DFT results

Task: estimate the PBEsol result for Li4HfS4 (I-42m).
Answer: static dielectric constant ε_0 6.7

Task: estimate the r2SCAN result for AgSc4AlSe8 (P-42m) (+2.4% uniaxial strain along [100]).
Answer: V/N 29.1 Å^3/atom